Simulation summary

MgMo$_2$O$_7$ (magnesium dimolybdate) (space group P2$_1$/c) was studied in HSE06, where its calculated E$_g$ (direct) equals 5.11 eV.